{"compound": "rhombohedral titanium(II) oxide", "space_group": "No. 148", "method": "r²SCAN", "largest atomic magnetic moment [Bohr magnetons]": 0.19, "magnetisation μ0M [T]": 0.18, "Fermi-level spin polarization magnitude [%]": 99, "energy of the lowest non-ferromagnetic order relative to the ferromagnetic state [meV per magnetic atom]": 5.5}